r2SCAN meta-GGA predicts that AgSn<sub>2</sub>Te<sub>3</sub> (silver tin telluride) (space group Immm) has a total magnetic moment per atom of 0.00 μ_B/atom.